Task: estimate the HSE06+D3(BJ)//r²SCAN+rVV10 result for a single Au adatom on bare GaAs(110) (remark: the same calculation in r2SCAN+rVV10 missed its lab check on metal adatoms).
Answer: adatom adsorption energy, E_ads = E(slab+atom) − E(slab) − E(atom) -2.262 eV

Q: What does r²SCAN with half a core hole give for an O atom (neighbours Ga at 2.08 Å (which has 4 O), In at 2.09 Å (5 O), In at 2.14 Å (5 O), In at 2.50 Å (6 O); 2.47 Å from the defect) at an O vacancy (charge +2; the missing O was bonded to 1 In, 1 Ga and 1 Zn; nearest metals Ga at 2.2 Å, In at 2.5 Å, Zn at 2.6 Å, In at 3.1 Å and Ga at 3.5 Å) in a-InGaZnO (In:Ga:Zn = 3:2:1) (1 eV broadening, energies calibrated against the measured ZnO peak) (remark: such values missed their lab check; a learned potential made the glass)?
A: The photon energy at which the O K-edge absorption cross section first reaches 0.25 Mb is 531.40 eV, the intensity-weighted mean energy of the O K-edge absorption (528–548 eV) is 538.44 eV, the energy position of peak 1 of 3 in the O K-edge X-ray absorption near-edge structure is 533.0 eV, the O K-edge NEXAFS peak energy (2nd peak out of 3) is 536.1 eV and the photon energy at the 3rd of 3 O K-edge absorption maxima is 538.9 eV.

Q: What does DD-r²SCAN give for Sr on Hf's site next to Ti on Hf's site in monoclinic HfO2 (P21/c) (in its lowest form at each charge) (remark: the pair may not be bound; not checked against measurements)?
A: The relaxation volume for q = -3, EF at the VBM is 17.0 Å^3 and the relaxation volume in charge state -3 with the Fermi level at the conduction band minimum is 13.3 Å^3.

Task: estimate the HSE06 hybrid DFT result for the C–H complex (C_Ge–H_i) in diamond-cubic germanium (Fd-3m) (at the measured lattice, charge 0, spin 1/2, about C3v symmetry, nucleus: Ge with 4 Ge at 2.41 to 2.45 Å, 2.41 Å from the atom with the most spin, mean of 3 alike) (remark: the isotropic part lacks core polarization).
Answer: germanium-73 hyperfine tensor eigenvalue closest to zero 1.98 MHz, intermediate-magnitude principal value of the ⁷³Ge hyperfine tensor 3.82 MHz and principal ⁷³Ge HFCC of greatest magnitude 4.66 MHz